Computed values

formula	space group	case	method	average volume per atom [Å³ per atom]
monoclinic Zn2MgO3	Cc	-	PBEsol	12
orthorhombic ZnCdS2	Ima2	-3% biaxial strain in the (100) plane	PET-OMat-S+D3(BJ) (machine-learned potential)	22